We ran EAM (force field) on CoCuNi (space group Cm) and found that its B_0 is 147 GPa.
We ran EAM (force field) on L11 CoPt (space group R-3m) and found that its B_0 is 234 GPa.
When Al2LuO6Y (space group Imm2) is calculated with PBE, the B_0 is 186 GPa.
We ran SevenNet-0 (machine-learned potential) on InAl4N5 (space group R3m) and found that its B_0 is 186 GPa.
We ran MACE-MPA-0 (machine-learned potential) on ordered Hf0.5Ti0.5C (space group P4/mmm) and found that its B_0 is 245 GPa.
When Cd3Cu2MgO6 (space group P31m) is calculated with PET-OMat-S (machine-learned potential), the B_0 is 97 GPa.
When Fe3Ni5 (space group Pmm2) is calculated with PET-OMat-S (machine-learned potential), the B_0 is 172 GPa.
When In5P3As2 (space group I-4m2) is calculated with PET-OMAD-S+D3(BJ) (machine-learned potential), the B_0 is 65 GPa.